Relaxed structures from a DFT study of SiI4 adsorbed on bare cubic TaN(100), distorted

They can include metastable forms and reference structures, such as a clean host or a free molecule. Learned potentials proposed many of the starting structures, and made any amorphous part.

A slab (4 I, 48 N, 1 Si and 48 Ta atoms), relaxed in r2SCAN+rVV10 with the first 32 atoms held:
101
Lattice="12.4087 0 0 0 12.4087 0 0 0 26" pbc="T T F"
N 0 0 5
N 3.102 0 5
N 6.204 0 5
N 9.306 0 5
Ta 1.551 1.551 5
Ta 4.653 1.551 5
Ta 7.755 1.551 5
Ta 10.858 1.551 5
N 0 3.102 5
N 3.102 3.102 5
N 6.204 3.102 5
N 9.306 3.102 5
Ta 1.551 4.653 5
Ta 4.653 4.653 5
Ta 7.755 4.653 5
Ta 10.858 4.653 5
N 0 6.204 5
N 3.102 6.204 5
N 6.204 6.204 5
N 9.306 6.204 5
Ta 1.551 7.755 5
Ta 4.653 7.755 5
Ta 7.755 7.755 5
Ta 10.858 7.755 5
N 0 9.306 5
N 3.102 9.306 5
N 6.204 9.306 5
N 9.306 9.306 5
Ta 1.551 10.858 5
Ta 4.653 10.858 5
Ta 7.755 10.858 5
Ta 10.858 10.858 5
Ta 9.183 0.008 7.114
N 4.616 1.369 7.111
N 10.866 1.385 7.147
N 1.584 1.734 7.095
N 7.768 1.719 7.132
Ta 3.329 3.099 7.13
Ta 9.45 3.109 7.097
N 1.59 4.458 7.099
N 7.761 4.521 7.15
N 4.616 4.833 7.13
N 10.869 4.823 7.147
Ta 9.17 6.216 7.136
N 4.616 7.579 7.131
N 1.59 7.945 7.1
Ta 3.328 9.312 7.13
Ta 9.447 9.277 7.097
N 1.584 10.669 7.094
N 7.778 10.695 7.129
N 4.615 11.043 7.11
N 10.855 11.013 7.143
Ta 6.293 0.002 7.235
Ta 6.059 3.128 7.194
Ta 12.321 3.104 7.245
Ta 0.166 6.201 7.222
Ta 2.909 6.202 7.163
N 10.882 7.578 7.15
N 7.746 7.894 7.152
Ta 6.056 9.287 7.193
Ta 12.321 9.299 7.245
Ta 0.16 12.405 7.207
Ta 2.895 12.407 7.162
Ta 6.265 6.206 7.314
Ta 4.785 1.441 9.238
Ta 7.632 1.425 9.246
Ta 1.443 1.599 9.212
Ta 10.981 1.657 9.233
N 3.12 3.083 9.234
Ta 10.979 4.546 9.247
Ta 1.449 4.605 9.226
Ta 1.449 7.801 9.227
Ta 10.979 7.861 9.25
N 3.121 9.323 9.234
Ta 10.98 10.749 9.23
Ta 1.443 10.807 9.211
Ta 4.785 10.97 9.236
Ta 7.631 10.983 9.244
N 9.323 3.081 9.255
N 3.057 6.204 9.338
N 9.347 6.203 9.309
N 9.322 9.327 9.255
N 3.069 0 9.391
N 9.306 -0.001 9.357
N 6.235 3.075 9.446
Ta 4.781 4.747 9.372
Ta 7.666 4.759 9.376
Ta 7.667 7.649 9.378
Ta 4.78 7.662 9.373
N 6.234 9.334 9.445
N 12.372 6.203 9.578
N 12.368 12.407 9.566
N 0.051 3.094 9.845
N 0.051 9.313 9.843
N 6.204 0 9.969
N 6.227 6.204 10.347
I 4.126 4.128 12.125
I 8.37 4.171 12.131
I 8.369 8.237 12.132
I 4.124 8.278 12.126
Si 6.234 6.203 12.172

A slab (4 I, 48 N, 1 Si and 48 Ta atoms), relaxed in r2SCAN+rVV10 with the first 32 atoms held:
101
Lattice="12.4087 0 0 0 12.4087 0 0 0 26" pbc="T T F"
N 0 0 5
N 3.102 0 5
N 6.204 0 5
N 9.306 0 5
Ta 1.551 1.551 5
Ta 4.653 1.551 5
Ta 7.755 1.551 5
Ta 10.858 1.551 5
N 0 3.102 5
N 3.102 3.102 5
N 6.204 3.102 5
N 9.306 3.102 5
Ta 1.551 4.653 5
Ta 4.653 4.653 5
Ta 7.755 4.653 5
Ta 10.858 4.653 5
N 0 6.204 5
N 3.102 6.204 5
N 6.204 6.204 5
N 9.306 6.204 5
Ta 1.551 7.755 5
Ta 4.653 7.755 5
Ta 7.755 7.755 5
Ta 10.858 7.755 5
N 0 9.306 5
N 3.102 9.306 5
N 6.204 9.306 5
N 9.306 9.306 5
Ta 1.551 10.858 5
Ta 4.653 10.858 5
Ta 7.755 10.858 5
Ta 10.858 10.858 5
N 4.611 1.36 7.111
N 10.845 1.358 7.132
N 1.564 1.735 7.12
N 7.773 1.707 7.142
Ta 3.297 3.092 7.132
Ta 9.483 3.096 7.113
N 1.575 4.46 7.136
N 7.784 4.477 7.122
N 4.632 4.833 7.114
N 10.846 4.824 7.11
Ta 2.896 6.219 7.123
Ta 9.154 6.229 7.128
N 4.643 7.54 7.099
N 10.867 7.601 7.05
N 1.538 7.943 7.102
N 7.747 7.924 7.107
Ta 3.278 9.274 7.14
Ta 9.466 9.303 7.14
N 1.544 10.647 7.106
N 7.731 10.669 7.122
N 4.615 11.012 7.121
N 10.861 11.014 7.108
Ta 2.906 12.389 7.129
Ta 9.142 12.375 7.12
Ta 6.08 3.094 7.218
Ta 6.062 9.278 7.235
Ta 0.129 12.387 7.247
Ta 6.288 12.4 7.232
Ta 12.266 3.113 7.277
Ta 0.126 6.219 7.257
Ta 6.34 6.206 7.272
Ta 12.26 9.282 7.318
Ta 1.512 1.516 9.208
Ta 4.767 1.51 9.219
Ta 7.644 1.467 9.239
Ta 10.95 1.639 9.227
Ta 4.736 4.607 9.201
Ta 1.451 4.689 9.221
Ta 7.664 4.736 9.217
Ta 4.704 7.79 9.206
Ta 1.49 10.89 9.21
Ta 4.756 10.942 9.23
Ta 7.646 10.959 9.229
N 9.291 0.024 9.341
N 9.27 3.07 9.299
N 3.101 6.157 9.304
N 9.305 6.189 9.295
Ta 1.478 7.726 9.347
Ta 7.649 7.688 9.329
N 3.131 9.345 9.329
N 9.248 9.323 9.296
Ta 10.925 10.797 9.338
N 3.092 0.009 9.435
N 3.139 3.088 9.373
Ta 10.937 4.547 9.357
Ta 10.899 7.822 9.375
N 12.331 6.196 9.5
N 6.201 9.346 9.543
N 12.387 0.029 9.574
N 0.125 3.062 9.616
N 6.248 3.094 9.613
N 6.092 6.182 9.632
N 0.08 9.32 9.569
N 6.187 0.009 9.864
I 10.688 4.486 12.144
I 1.815 7.604 12.123
Si 10.746 7.865 12.095
I 7.965 7.69 12.168
I 10.705 10.711 12.178

The free adsorbate (4 I and 1 Si atoms), relaxed in r2SCAN+rVV10:
5
pbc="F F F"
Si 0 0 0
I -1.789 -1.789 -0.003
I 1.79 -1.788 0.002
I -1.791 1.788 -0.002
I 1.789 1.789 0.003

A slab (4 I, 48 N, 1 Si and 48 Ta atoms), relaxed in rev-vdW-DF2 with the first 32 atoms held:
101
Lattice="12.4534 0 0 0 12.4534 0 0 0 26.0936" pbc="T T F"
N 0 0 5.018
N 3.113 0 5.018
N 6.226 0 5.018
N 9.339 0 5.018
Ta 1.557 1.557 5.018
Ta 4.67 1.557 5.018
Ta 7.783 1.557 5.018
Ta 10.897 1.557 5.018
N 0 3.113 5.018
N 3.113 3.113 5.018
N 6.226 3.113 5.018
N 9.339 3.113 5.018
Ta 1.557 4.67 5.018
Ta 4.67 4.67 5.018
Ta 7.783 4.67 5.018
Ta 10.897 4.67 5.018
N 0 6.226 5.018
N 3.113 6.226 5.018
N 6.226 6.226 5.018
N 9.339 6.226 5.018
Ta 1.557 7.783 5.018
Ta 4.67 7.783 5.018
Ta 7.783 7.783 5.018
Ta 10.897 7.783 5.018
N 0 9.339 5.018
N 3.113 9.339 5.018
N 6.226 9.339 5.018
N 9.339 9.339 5.018
Ta 1.557 10.897 5.018
Ta 4.67 10.897 5.018
Ta 7.783 10.897 5.018
Ta 10.897 10.897 5.018
N 4.665 1.388 7.147
N 1.576 1.729 7.15
Ta 9.493 3.12 7.141
N 1.583 4.487 7.149
N 1.583 7.966 7.149
Ta 9.493 9.334 7.141
N 1.576 10.724 7.15
N 4.665 11.065 7.146
Ta 2.96 0 7.186
Ta 9.208 -0.001 7.162
N 10.897 1.392 7.158
N 7.801 1.724 7.158
Ta 3.308 3.103 7.153
Ta 6.107 3.143 7.237
N 7.792 4.523 7.176
N 4.642 4.829 7.152
N 10.897 4.844 7.161
Ta 2.963 6.226 7.192
Ta 9.174 6.227 7.18
N 4.642 7.623 7.152
N 10.896 7.609 7.161
N 7.792 7.93 7.176
Ta 6.107 9.31 7.237
Ta 3.309 9.35 7.153
N 7.8 10.729 7.159
N 10.897 11.061 7.158
Ta 0.131 0 7.253
Ta 6.332 0 7.264
Ta 12.351 3.115 7.257
Ta 0.133 6.227 7.265
Ta 6.286 6.226 7.306
Ta 12.351 9.338 7.257
Ta 1.472 1.518 9.265
Ta 4.767 1.477 9.273
Ta 7.685 1.451 9.282
Ta 10.995 1.59 9.257
N 3.13 3.099 9.273
N 9.358 3.091 9.298
Ta 10.988 4.619 9.268
Ta 1.475 4.705 9.272
Ta 1.475 7.748 9.272
Ta 10.988 7.834 9.268
N 3.13 9.354 9.273
N 9.358 9.361 9.298
Ta 1.472 10.936 9.265
Ta 10.995 10.864 9.257
Ta 4.767 10.975 9.272
Ta 7.685 11.001 9.282
N 9.352 0 9.436
Ta 4.773 4.748 9.405
Ta 7.699 4.758 9.407
N 3.074 6.226 9.422
N 9.379 6.227 9.369
Ta 4.773 7.704 9.405
Ta 7.699 7.694 9.407
N 3.088 0 9.484
N 6.249 3.082 9.495
N 6.249 9.371 9.495
N 12.421 0 9.715
N 0.055 3.107 9.684
N 12.411 6.227 9.693
N 0.055 9.347 9.684
N 6.217 -0.001 9.886
N 6.243 6.226 10.351
I 4.14 4.142 12.167
I 8.398 4.187 12.166
Si 6.252 6.227 12.191
I 4.141 8.311 12.167
I 8.396 8.267 12.166

A slab (4 I, 48 N, 1 Si and 48 Ta atoms), relaxed in vdW-DF2 with the first 32 atoms held:
101
Lattice="12.7711 0 0 0 12.7711 0 0 0 26.7592" pbc="T T F"
N 0 0 5.146
N 3.193 0 5.146
N 6.385 0 5.146
N 9.578 0 5.146
Ta 1.596 1.596 5.146
Ta 4.789 1.596 5.146
Ta 7.981 1.596 5.146
Ta 11.175 1.596 5.146
N 0 3.193 5.146
N 3.193 3.193 5.146
N 6.385 3.193 5.146
N 9.578 3.193 5.146
Ta 1.596 4.789 5.146
Ta 4.789 4.789 5.146
Ta 7.981 4.789 5.146
Ta 11.175 4.789 5.146
N 0 6.385 5.146
N 3.193 6.385 5.146
N 6.385 6.385 5.146
N 9.578 6.385 5.146
Ta 1.596 7.981 5.146
Ta 4.789 7.981 5.146
Ta 7.981 7.981 5.146
Ta 11.175 7.981 5.146
N 0 9.578 5.146
N 3.193 9.578 5.146
N 6.385 9.578 5.146
N 9.578 9.578 5.146
Ta 1.596 11.175 5.146
Ta 4.789 11.175 5.146
Ta 7.981 11.175 5.146
Ta 11.175 11.175 5.146
Ta 9.546 0.138 7.333
N 4.754 1.432 7.339
N 1.655 1.756 7.322
Ta 9.637 3.04 7.317
Ta 3.458 3.213 7.35
N 1.666 4.583 7.314
N 11.146 4.864 7.344
N 4.757 4.998 7.345
N 1.648 8.141 7.326
Ta 9.629 9.395 7.318
Ta 3.449 9.585 7.349
N 1.659 10.969 7.31
N 8.04 11.086 7.333
N 11.142 11.251 7.346
N 4.739 11.37 7.329
N 11.289 1.453 7.396
N 7.886 1.727 7.369
Ta 6.209 3.249 7.421
N 8.018 4.733 7.352
Ta 0.204 6.349 7.416
Ta 2.985 6.371 7.386
Ta 9.528 6.535 7.364
N 4.765 7.811 7.362
N 11.297 7.83 7.397
N 7.862 8.075 7.36
Ta 6.201 9.586 7.409
Ta 0.203 12.738 7.409
Ta 2.959 12.752 7.38
Ta 6.435 0.005 7.511
Ta 12.746 3.182 7.508
Ta 12.743 9.559 7.51
Ta 6.418 6.388 7.607
Ta 1.464 1.703 9.545
N 3.193 3.17 9.489
N 9.63 3.172 9.514
Ta 11.33 4.643 9.533
Ta 1.456 4.674 9.549
N 3.192 9.584 9.488
N 9.622 9.587 9.512
Ta 1.451 11.05 9.54
Ta 11.322 11.019 9.523
Ta 7.846 11.323 9.533
Ta 7.846 1.43 9.575
Ta 4.955 1.463 9.557
Ta 11.347 1.739 9.572
N 3.169 6.383 9.573
N 9.612 6.365 9.565
Ta 1.466 8.08 9.556
Ta 11.346 8.118 9.586
Ta 4.956 11.315 9.556
N 3.195 12.769 9.595
N 9.563 12.762 9.597
N 6.432 3.162 9.722
Ta 4.921 4.886 9.691
Ta 7.881 4.905 9.676
Ta 4.931 7.878 9.696
Ta 7.897 7.854 9.703
N 6.428 9.605 9.715
N 12.745 6.373 9.8
N 12.737 12.756 9.783
N 0.041 3.185 10.289
N 0.039 9.586 10.291
N 6.393 12.764 10.326
N 6.409 6.377 10.716
I 4.206 4.198 12.52
I 8.621 4.237 12.522
I 8.641 8.5 12.533
I 4.203 8.55 12.522
Si 6.416 6.367 12.566

A slab (4 I, 48 N, 1 Si and 48 Ta atoms), relaxed in rev-vdW-DF2 with the first 32 atoms held:
101
Lattice="12.4534 0 0 0 12.4534 0 0 0 26.0936" pbc="T T F"
N 0 0 5.018
N 3.113 0 5.018
N 6.226 0 5.018
N 9.339 0 5.018
Ta 1.557 1.557 5.018
Ta 4.67 1.557 5.018
Ta 7.783 1.557 5.018
Ta 10.897 1.557 5.018
N 0 3.113 5.018
N 3.113 3.113 5.018
N 6.226 3.113 5.018
N 9.339 3.113 5.018
Ta 1.557 4.67 5.018
Ta 4.67 4.67 5.018
Ta 7.783 4.67 5.018
Ta 10.897 4.67 5.018
N 0 6.226 5.018
N 3.113 6.226 5.018
N 6.226 6.226 5.018
N 9.339 6.226 5.018
Ta 1.557 7.783 5.018
Ta 4.67 7.783 5.018
Ta 7.783 7.783 5.018
Ta 10.897 7.783 5.018
N 0 9.339 5.018
N 3.113 9.339 5.018
N 6.226 9.339 5.018
N 9.339 9.339 5.018
Ta 1.557 10.897 5.018
Ta 4.67 10.897 5.018
Ta 7.783 10.897 5.018
Ta 10.897 10.897 5.018
N 10.896 4.844 7.126
N 4.67 7.588 7.14
N 10.908 7.623 7.075
N 7.783 7.949 7.125
N 1.545 7.96 7.117
N 1.56 10.706 7.143
N 7.779 10.709 7.144
N 10.893 11.057 7.127
N 4.657 1.375 7.153
N 10.888 1.373 7.159
N 1.558 1.724 7.158
N 7.804 1.717 7.169
Ta 3.274 3.1 7.166
Ta 6.116 3.107 7.248
Ta 9.517 3.118 7.164
N 1.568 4.493 7.161
N 7.814 4.498 7.151
N 4.655 4.834 7.158
Ta 2.938 6.241 7.171
Ta 9.194 6.246 7.176
Ta 3.266 9.312 7.172
Ta 9.509 9.33 7.184
N 4.655 11.048 7.163
Ta 2.952 12.442 7.167
Ta 9.184 12.431 7.167
Ta 12.311 3.125 7.281
Ta 0.123 6.245 7.276
Ta 6.368 6.228 7.272
Ta 6.107 9.313 7.266
Ta 12.306 9.324 7.289
Ta 0.117 12.431 7.272
Ta 6.338 12.442 7.254
Ta 1.52 1.52 9.261
Ta 7.695 1.52 9.272
Ta 4.752 1.574 9.261
Ta 10.975 1.599 9.265
Ta 4.744 4.619 9.257
Ta 1.489 4.692 9.26
Ta 7.702 4.704 9.259
Ta 4.721 7.827 9.253
Ta 1.507 10.943 9.254
Ta 4.742 10.919 9.269
Ta 7.706 10.968 9.258
N 9.322 0.028 9.406
N 3.136 3.105 9.449
N 9.314 3.08 9.382
Ta 10.959 4.597 9.38
N 3.132 6.184 9.38
N 9.334 6.204 9.353
Ta 1.513 7.745 9.38
Ta 7.699 7.745 9.37
Ta 10.934 7.815 9.383
N 3.139 9.375 9.401
N 9.303 9.352 9.355
Ta 10.954 10.865 9.376
N 3.115 0.009 9.474
N 12.409 6.211 9.516
N 0.06 9.347 9.533
N 12.447 0.026 9.616
N 0.086 3.077 9.615
N 6.145 6.204 9.614
N 6.231 9.377 9.597
N 6.195 0.01 9.734
N 6.259 3.108 9.686
Si 10.826 7.799 12.111
I 10.788 4.632 12.191
I 1.701 7.67 12.177
I 7.961 7.708 12.208
I 10.777 10.755 12.206

A slab (4 I, 48 N, 1 Si and 48 Ta atoms), relaxed in vdW-DF2 with the first 32 atoms held:
101
Lattice="12.7711 0 0 0 12.7711 0 0 0 26.7592" pbc="T T F"
N 0 0 5.146
N 3.193 0 5.146
N 6.385 0 5.146
N 9.578 0 5.146
Ta 1.596 1.596 5.146
Ta 4.789 1.596 5.146
Ta 7.981 1.596 5.146
Ta 11.175 1.596 5.146
N 0 3.193 5.146
N 3.193 3.193 5.146
N 6.385 3.193 5.146
N 9.578 3.193 5.146
Ta 1.596 4.789 5.146
Ta 4.789 4.789 5.146
Ta 7.981 4.789 5.146
Ta 11.175 4.789 5.146
N 0 6.385 5.146
N 3.193 6.385 5.146
N 6.385 6.385 5.146
N 9.578 6.385 5.146
Ta 1.596 7.981 5.146
Ta 4.789 7.981 5.146
Ta 7.981 7.981 5.146
Ta 11.175 7.981 5.146
N 0 9.578 5.146
N 3.193 9.578 5.146
N 6.385 9.578 5.146
N 9.578 9.578 5.146
Ta 1.596 11.175 5.146
Ta 4.789 11.175 5.146
Ta 7.981 11.175 5.146
Ta 11.175 11.175 5.146
N 11.318 7.877 7.202
Ta 9.428 0.023 7.317
N 4.712 1.426 7.332
Ta 9.718 3.16 7.327
N 11.145 4.94 7.321
N 4.727 4.985 7.326
N 4.737 7.789 7.344
N 7.822 8.098 7.304
N 1.58 8.17 7.323
N 1.574 10.943 7.321
N 7.988 11.01 7.342
N 11.122 11.212 7.321
N 4.701 11.372 7.345
Ta 2.942 12.742 7.34
N 11.173 1.388 7.395
N 1.605 1.774 7.365
N 7.967 1.781 7.402
Ta 3.418 3.202 7.357
Ta 6.235 3.22 7.42
N 1.623 4.554 7.354
N 8.037 4.73 7.354
Ta 0.172 6.366 7.432
Ta 2.936 6.383 7.355
Ta 9.533 6.571 7.38
Ta 9.632 9.4 7.4
Ta 3.385 9.565 7.359
Ta 6.173 9.592 7.388
Ta 6.431 0.018 7.478
Ta 12.636 3.194 7.534
Ta 0.137 12.722 7.452
Ta 6.439 6.396 7.556
Ta 12.658 9.538 7.641
Ta 4.928 1.494 9.541
Ta 1.516 1.635 9.526
Ta 1.479 4.773 9.516
Ta 4.907 4.806 9.527
Ta 7.885 4.907 9.529
Ta 4.912 7.898 9.532
N 3.21 9.586 9.537
Ta 1.493 11.225 9.514
Ta 4.912 11.318 9.541
Ta 7.805 11.314 9.527
N 9.51 -0.001 9.586
Ta 7.825 1.449 9.571
Ta 11.283 1.744 9.552
N 3.224 3.18 9.594
N 9.559 3.173 9.569
N 3.174 6.348 9.565
N 9.598 6.349 9.602
N 9.475 9.62 9.588
N 3.151 0.017 9.656
Ta 11.274 4.655 9.704
N 12.711 6.38 9.734
Ta 7.879 7.878 9.676
Ta 1.515 8.027 9.677
Ta 11.218 8.064 9.739
N 6.344 9.598 9.729
Ta 11.215 11.046 9.683
N 12.718 0.033 9.803
N 6.43 3.189 9.819
N 0.126 3.158 10.031
N 0.086 9.619 9.955
N 6.303 6.322 10.105
N 6.354 0.005 10.3
I 1.876 7.862 12.526
Si 11.075 8.138 12.52
I 11.024 4.671 12.573
I 8.129 8.031 12.591
I 11.042 11.187 12.593
